DFT results

| Compound | Case | Functional | Remark | Dopant segregation energy referenced to the mid-film site, negative when segregation is favored [eV per Sc] |
|---|---|---|---|---|
| a free-standing (101) film of 6 cation layers cut from tetragonal (P42/nmc) Hf0.5Zr0.5O2 | indexed on a 3.6 × 3.6 × 5.2 Å cell, Hf and Zr in alternate planes, bare, doped with 2 Sc for Hf and 1 O vacancy per 45 Å² cell, dopants in the second cation layer | r²SCAN+rVV10 | this method missed its lab check; the doped film is only metastable; the doped film is only metastable with the dopants in the middle; includes a rearrangement of a face with the dopants in the middle | -0.505 |
| isolated slab with 6 metal-atom layers built from bulk P21/c HfO2 in the (001) orientation | 2x1 cell, bare film, Sc-doped at 2 Hf sites with 1 O vacancy, cell area 53 Å², dopants in the 2nd cation layer | one-shot HSE06 on r²SCAN+rVV10 orbitals and geometries | the same calculation in r2SCAN+rVV10 missed its lab check | -0.105 |
| slab model of the orthorhombic Pca21 ZrO2 (001) surface (free-standing, 6 cation layers) | c polar, 53 Å² 1×2 cell, 2 × (OH⁻ on the P+ surface, H⁺ on the P− surface), 2 Sc replacing Zr in the outermost cation layer at P+, 1 oxygen vacancy per cell | one-shot HSE06 on r²SCAN+rVV10 orbitals and geometries | the same calculation in r2SCAN+rVV10 missed its lab check; includes a lasting rearrangement of the host; the doped film is only metastable with the dopants in the middle; includes a lasting rearrangement of the host with the dopants in the middle; includes a rearrangement of a face with the dopants in the middle | -0.100 |
| a free-standing (10-10) film of 6 cation layers cut from wurtzite (P63mc) AlN | 3×2 cell, bare, doped with 1 Sc for Al per 92 Å² cell, dopants in the second cation layer | PBEsol on r²SCAN+rVV10 geometries | the same calculation in r2SCAN+rVV10 missed its lab check | -0.117 |